First-principles data

GGA-PBEsol predicts that ordered Ba0.5Sr0.5LaNO in R3m (1 + 1 superlattice) has an electron effective mass m* of 0.67 m_e.